We ran r²SCAN on cubic Rh3TlC in No. 221 and found that its energy of formation is 0.04 eV per atom.

We ran VASP (PBEsol with hybrid band edges) on 10^18 cm⁻³ Nb-doped WS2 from growth at 900 °C and anion share 1 and found that its log10 of the holes per cm³ is 16.98, its acceptor level is 0.186 eV, its log10 of the solubility per cm³ is 20.38 and its supersaturation is -1.08 eV.

We ran HSE06 on monoclinic PbPdO4 in No. 13 and found that its calculated band gap is 2.72 eV.

When IrSi2 in Fm-3m is calculated with r²SCAN, the energy of formation is -0.53 eV per atom.

When the Pt-terminated Pt/Pd bilayer on Ru(0001) at an imposed strain ε = −1.2% is calculated with VASP (RPBE), the d-band centre is -2.16 eV, the lowest exchange energy with the second layer is -0.03 eV, the height of OH above the scaling line is 0.34 eV, the overpotential of oxygen reduction is 0.435 V and the overpotential of hydrogen evolution is 0.00 V.

We ran r²SCAN on monoclinic ScHf10N12(201) in No. 12 and found that its surface energy is 1.97 J/m².

We ran PBE on tetragonal MgCr2Ge2 in No. 139 and found that its density is 5.47 g/cm³, its energy above competing phases is 224 meV/atom, its cohesive energy is 3.36 eV/atom and its states at Fermi level is 0.57 per eV per atom.

When ZrTi2Ge in P4/mmm is calculated with r²SCAN (remark: the magnetic order is undecided), the net moment is 0.00 μB per atom.

When triclinic AgPt7O16 in No. 2 is calculated with r²SCAN, the density is 11.02 g/cm³, the energy above competing phases is 38 meV/atom, the cohesive energy is 4.17 eV/atom and the states at Fermi level is 0.16 per eV per atom.

When a (001)-oriented surface of orthorhombic TaOF3 (tantalum oxide trifluoride) in No. 71 is calculated with r2SCAN+rVV10, the surface energy is 0.25 J/m².

When orthorhombic Cd(IO3)2 (cadmium(II) iodate) in No. 36 is calculated with r2SCAN+rVV10, the energy of formation is -0.61 eV per atom.

We ran r2SCAN+rVV10 on trigonal Pb3Br2F4 in No. 164 and found that its calculated band gap is 3.57 eV.

We ran r²SCAN on pyrite-type copper diselenide and found that its net moment is 0.00 μB per atom.

When hexagonal CsLi2Pt3(11-20) in No. 191 is calculated with PBE, the work function is 3.45 eV.

When hexagonal Zr5Sn4 in No. 193 is calculated with r²SCAN, the net moment is 0.00 μB per atom.

We ran r²SCAN on the (100) surface of Ba2CaPd2 in P4/mbm and found that its work function is 2.49 eV.

We ran PBE on KTl2O2F3 in Cmcm and found that its volume is 18.1 Å³ per atom.

We ran PBE on hexagonal BaNiAs in No. 194 and found that its net moment is 0.00 μB per atom.

We ran PBE on cubic La3Tl in No. 221 and found that its energy of formation is -0.24 eV per atom.

When hexagonal Be2AlCN in No. 194 is calculated with the study of doping limits (r2SCAN, against HSE06's band edges), the p-type doping limit above the valence-band top is 0.40 eV and the n-type doping limit below the conduction-band bottom is 1.41 eV.

When Zn(OH)2 in P-3m1 is calculated with r2SCAN+rVV10, the calculated band gap is 3.13 eV.

We ran r2SCAN+rVV10 on MgSnI4 in P3m1 and found that its net moment is 0.00 μB per atom.

We ran r2SCAN+rVV10 on orthorhombic LiInF4 in No. 60 and found that its density-of-states mass of the electrons is 0.58 mₑ, its electron mass in the lightest direction is 0.57 mₑ, its electron mass in the heaviest direction is 0.60 mₑ, its electrons' distance to the next band at their edge is 0.99 eV, its density-of-states mass of the holes is 10.72 mₑ and its hole mass in the lightest direction is 4.15 mₑ.

We ran RPBE on tetragonal EuPt2Si2(001) in No. 129 and found that its adsorption energy of CH3 by RPBE is 0.23 eV, its adsorption energy of C by RPBE is 3.54 eV and its adsorption energy of C less that of CH3 by RPBE is 3.32 eV.